First-principles data

PBEsol on r²SCAN geometries predicts that Rh interstitial in a-Al2O3 (charge +3, Fermi level at mid-gap, mean over cells' lowest sites) (remark: not checked against measurements; a learned potential made the glass) has a formation energy with μ_Rh = E(bulk Rh) of 5.02 eV and a solution energy relative to an isolated Rh atom of -1.65 eV.

r²SCAN+rVV10 predicts that titanium-doped Hf0.5Zr0.5O2, monoclinic P21/c polymorph, 12.5% cation-site doping (stress-free, one quasi-random Hf14Zr14Ti4O64 cell) has a β of 99.2 ° and a unit-cell volume per cation site of 33.97 Å³.

rev-vdW-DF2 predicts that CH3NCH2 adsorbed on Si-terminated tetragonal MoSi2(112) precovered with 1.6 N(CH3)2 per nm² (1.24 nm² cell) has a q_ads (Bader) of -1.32 e, a Δφ on adsorption of -0.21 eV and an ω_max of the adsorbate (harmonic) of 2982 1/cm.

r²SCAN with HSE06 band edges predicts that the point defect F_{O} in o-hafnium oxide [Pca2_1] (on the 4a site with 3 Hf + 1 O neighbours at a mean 2.21 Å) (remark: this method missed its lab check) has a highest stable charge state of 1 e and a lowest stable net charge of -1 e.

detailed balance with unit sticking on optB88-vdW//rev-vdW-DF2 gives SiH3I adsorbed on Si-terminated TiSi(210) (axes b < c < a) (remark: the same calculation in rev-vdW-DF2 missed its lab check on binding energies) a log10 of the rate constant for desorption in s⁻¹ at 200 °C of -0.6, a log10 of the rate constant for desorption in s⁻¹ at 300 °C of 2.4 and a log10 of the rate constant for desorption in s⁻¹ at 400 °C of 4.5.

B3LYP-D4/C-PCM with no outer waters gives the aqueous [Al(OH)2(H2O)3]⁺ ion (trigonal bipyramidal, singlet) a maximum harmonic frequency ω_max of 3851 1/cm.

RPBE//r²SCAN+rVV10 predicts that the etch step *InCl2 + Cl2(g) → *InCl2-Cl + Cl (on 1 As and 1 In) (Cl2 splitting its Cl-Cl bond; once the site has reacted with 2 Cl2) on pristine In0.5Ga0.5As(110) surface (1.46 nm² cell) (remark: not checked against measurements; a surface atom is also pulled from its site; the alloy is an ordered stand-in; the reacting atom has left the lattice) has an E(product) − E(separated reactants) of -1.47 eV.

RPBE on r²SCAN geometries predicts that Ir substituting for Hf in amorphous Hf41Si11N48 (mean over sites) (remark: not checked against measurements; a learned potential made the glass; some hops don't start from their lowest state; sites were chosen for an easy hop of the host's atom) has an Em into a neighbouring V_Hf of 0.99 eV.

r²SCAN+rVV10 predicts that one sodium atom on free-standing graphene with a six-atom hole (one ring) whose 6 rim atoms each carry one hydrogen atom (where it lands) (remark: this method missed its lab check) has an atom-to-midplane distance of the sheet of 2.10 Å.

RPBE//r²SCAN+rVV10 predicts that the reaction PH3(g) → PH2* + H* (dissociative adsorption; PH2 goes to the Si atom and H to the Sb atom) at the two atoms of one dimer (bare Si and bare Sb) on clean Si(001)-2×1 (2.36 nm² cell) (remark: not checked against measurements) has an energy of the product relative to the separated reactants of -0.08 eV.

LDA gives wurtzite ZnO alloyed with Na and Ga at 16.7% and 16.7% of the cation sites, respectively (stress-free, one quasi-random Zn32Na8Ga8O48 cell) (remark: not checked against measurements; the gap is narrow, which makes responses unsure) a vL along c at constant D of 6.04 km/s.

PBEsol predicts that the band of the rock of SiH3 bonded to Si (mixed with the motion of the slab's own bonds; 2 modes per cell) at the reacting site after the step SiH4(g) → SiH3* + H* (at the two atoms of one dimer (bare Si and bare Si)) on clean Si0.25Ge0.75(001)-2×1 (2.5 nm² cell) (remark: not checked against measurements; the product may have lower forms) has an integrated IR absorption intensity per cell, polarised along the surface normal of 0.9 km/mol.